DFT results

r²SCAN+rVV10 run on Cu3GeH (Pm-3m) finished: formation energy = 0.17 eV per atom
DFT (r2SCAN) run on BiWSbO6 (C2) finished: formation energy = -1.82 eV per atom